DFT results

tetragonal AgCu5 (P4/mmm) / WC / electronic DOS in a window of about ±0.2 eV centered on the Fermi energy: 0.294 states/eV per atom
rhombohedral ordered BaGa0.5Al0.5 (R3m), +3% equibiaxial strain in (0001) / DFT (LDA) / electronic DOS in a window of about ±0.2 eV centered on the Fermi energy: 0.775 states/eV per atom / E_strain: 14.12 meV atom⁻¹ / half-trace of the in-plane stress tensor (compression negative): 1.856 GPa
tetragonal YZnNiPb2 (I-4m2) / DFT (PBEsol) / electronic DOS in a window of about ±0.2 eV centered on the Fermi energy: 0.299 states/eV per atom
tetragonal GdSnN (P4/nmm) / DFT (r2SCAN) / electronic DOS in a window of about ±0.2 eV centered on the Fermi energy: 0.464 states/eV per atom / spin polarization P close to the Fermi level: 28.19 % / maximum site-projected spin moment: 6.877 μB
tetragonal Al8Ge (I4/mmm) / hybrid DFT (HSE06) / electronic DOS in a window of about ±0.2 eV centered on the Fermi energy: 0.345 states/eV per atom
Ag2Zn3 (R-3m) / DFT (PBEsol) / electronic DOS in a window of about ±0.2 eV centered on the Fermi energy: 0.211 states/eV per atom / Hill-averaged shear modulus GH: 22.91 GPa / VRH Young's modulus: 64.31 GPa / elastic tensor component C11: 183.2 GPa / elastic tensor component C12: 88.97 GPa / elastic tensor component C13: 55.68 GPa
monoclinic KAgAsCl6 (C2) / TM (remark: doubtful: the average over energy may be far from the value at the Fermi level itself, and can even change the other way) / electronic DOS in a window of about ±0.2 eV centered on the Fermi energy: 0.571 states/eV per atom
tetragonal ordered Cd0.5Mg0.5Se (P4/mmm) / MS2 / electronic DOS in a window of about ±0.2 eV centered on the Fermi energy: 0.104 states/eV per atom